Computed values

Calculations on ZnNiF6 [R-3] with r2SCAN+U yield a 298 K rms displacement ⟨u_c²⟩^(1/2) of zinc atoms of 0.083 angstrom, a u_rms,⊥c(Zn, 298 K) of 0.088 angstrom, a 298 K rms displacement ⟨u_c²⟩^(1/2) of nickel atoms of 0.069 angstrom, a u_rms,⊥c(Ni, 298 K) of 0.076 angstrom, a 298 K rms displacement ⟨u_c²⟩^(1/2) of fluorine atoms of 0.106 angstrom and a u_rms,⊥c(F, 298 K) of 0.104 angstrom.
With r2SCAN+rVV10, we obtain for AgAuAl2Te4 [I-4] a 298 K rms displacement ⟨u_c²⟩^(1/2) of silver atoms of 0.175 angstrom, a u_rms,⊥c(Ag, 298 K) of 0.175 angstrom, a 298 K rms displacement ⟨u_c²⟩^(1/2) of gold atoms of 0.202 angstrom, a u_rms,⊥c(Au, 298 K) of 0.207 angstrom, a 298 K rms displacement ⟨u_c²⟩^(1/2) of aluminum atoms of 0.118 angstrom and a u_rms,⊥c(Al, 298 K) of 0.120 angstrom.
With DFT (r2SCAN), we obtain for stannite Cu2BeSnS4 a 298 K rms displacement ⟨u_c²⟩^(1/2) of sulfur atoms of 0.088 angstrom and a u_rms,⊥c(S, 298 K) of 0.091 angstrom.
Calculations on NaLi2AsO4 [Pmn21] with DFT (r2SCAN) yield an rms vibrational amplitude of Na in the a direction at 298 K of 0.095 angstrom, a b-axis RMS displacement of Na at 298 K of 0.148 angstrom, a 298 K rms displacement ⟨u_c²⟩^(1/2) of sodium atoms of 0.129 angstrom, an rms vibrational amplitude of Li in the a direction at 298 K of 0.109 angstrom, a b-axis RMS displacement of Li at 298 K of 0.111 angstrom and a 298 K rms displacement ⟨u_c²⟩^(1/2) of lithium atoms of 0.111 angstrom.
With DFT (r2SCAN), we obtain for EuZrS3 [Pnma] an rms vibrational amplitude of S in the a direction at 298 K of 0.094 angstrom, a b-axis RMS displacement of S at 298 K of 0.099 angstrom and a 298 K rms displacement ⟨u_c²⟩^(1/2) of sulfur atoms of 0.101 angstrom.
Calculations on monoclinic CsCrV2O7 [#13] with r2SCAN+U yield an rms vibrational amplitude of Cs in the a direction at 298 K of 0.137 angstrom, a b-axis RMS displacement of Cs at 298 K of 0.115 angstrom, a 298 K rms displacement ⟨u_c²⟩^(1/2) of cesium atoms of 0.105 angstrom, an rms vibrational amplitude of Cr in the a direction at 298 K of 0.080 angstrom, a b-axis RMS displacement of Cr at 298 K of 0.059 angstrom and a 298 K rms displacement ⟨u_c²⟩^(1/2) of chromium atoms of 0.061 angstrom.
Calculations on trigonal CaAg2S2 [#164] with DFT (r2SCAN) yield a 298 K rms displacement ⟨u_c²⟩^(1/2) of silver atoms of 0.148 angstrom, a u_rms,⊥c(Ag, 298 K) of 0.148 angstrom, a 298 K rms displacement ⟨u_c²⟩^(1/2) of calcium atoms of 0.105 angstrom, a u_rms,⊥c(Ca, 298 K) of 0.100 angstrom, a 298 K rms displacement ⟨u_c²⟩^(1/2) of sulfur atoms of 0.097 angstrom and a u_rms,⊥c(S, 298 K) of 0.098 angstrom.
Calculations on triclinic MgZr(PO4)2·4H2O [#2] with DFT (r2SCAN) yield an rms vibrational amplitude of Mg in the a direction at 298 K of 0.098 angstrom, a b-axis RMS displacement of Mg at 298 K of 0.102 angstrom, a 298 K rms displacement ⟨u_c²⟩^(1/2) of magnesium atoms of 0.088 angstrom, an rms vibrational amplitude of Zr in the a direction at 298 K of 0.071 angstrom, a b-axis RMS displacement of Zr at 298 K of 0.076 angstrom and a 298 K rms displacement ⟨u_c²⟩^(1/2) of zirconium atoms of 0.076 angstrom.
Calculations on rhombohedral Ti3W(PO4)6 [#146] with DFT (r2SCAN) yield a 298 K rms displacement ⟨u_c²⟩^(1/2) of titanium atoms of 0.073 angstrom, a u_rms,⊥c(Ti, 298 K) of 0.068 angstrom, a 298 K rms displacement ⟨u_c²⟩^(1/2) of tungsten atoms of 0.063 angstrom, a u_rms,⊥c(W, 298 K) of 0.059 angstrom, a 298 K rms displacement ⟨u_c²⟩^(1/2) of phosphorus atoms of 0.077 angstrom and a u_rms,⊥c(P, 298 K) of 0.070 angstrom.
Calculations on monoclinic CaCrF5 [#15] with r2SCAN+U yield an rms vibrational amplitude of F in the a direction at 298 K of 0.140 angstrom, a b-axis RMS displacement of F at 298 K of 0.134 angstrom and a 298 K rms displacement ⟨u_c²⟩^(1/2) of fluorine atoms of 0.139 angstrom.
With DFT (r2SCAN), we obtain for thomsenolite (NaCaAlF6·H2O) an rms vibrational amplitude of Na in the a direction at 298 K of 0.130 angstrom, a b-axis RMS displacement of Na at 298 K of 0.131 angstrom, a 298 K rms displacement ⟨u_c²⟩^(1/2) of sodium atoms of 0.112 angstrom, an rms vibrational amplitude of Ca in the a direction at 298 K of 0.080 angstrom, a b-axis RMS displacement of Ca at 298 K of 0.084 angstrom and a 298 K rms displacement ⟨u_c²⟩^(1/2) of calcium atoms of 0.084 angstrom.
With DFT (r2SCAN), we obtain for orthorhombic YMoB4 [#55] an rms vibrational amplitude of B in the a direction at 298 K of 0.059 angstrom, a b-axis RMS displacement of B at 298 K of 0.058 angstrom and a 298 K rms displacement ⟨u_c²⟩^(1/2) of boron atoms of 0.064 angstrom.